Calculated properties

Q: What does HSE06 give for a Si dangling bond (backed by three Si, a centre of the Pb family) with added H near the interface of Si4O5N2 on Si(001) (0.9 Å from interface 1 on the Si side) (remark: one site in one model; a lower structure may be missing; this method missed its lab check)?
A: The H binding energy for a Fermi level at the top of the Si valence band, measured from interstitial H lying 5.5 Å into the Si (positive means bound) is 1.64 eV, the binding energy relative to interstitial H at a depth of 5.5 Å in the Si (positive if bound) with the Fermi level at Si midgap is 2.20 eV and the hydrogen binding energy relative to its interstitial position 5.5 Å into the silicon (Fermi energy at the conduction-band minimum of Si, positive if favourable) is 2.13 eV.